Calculated properties

PuOs2 in Fd-3m / DFT (r2SCAN) / colour CIELAB (L*) 85 / colour CIELAB (a*) 1 / colour CIELAB (b*) 5 / colour CIELAB (C*) 5
Ag₄InSb in F4̄3m / DFT (r2SCAN) / colour CIELAB (L*) 85 / colour CIELAB (a*) -4 / colour CIELAB (b*) -2 / colour CIELAB (C*) 4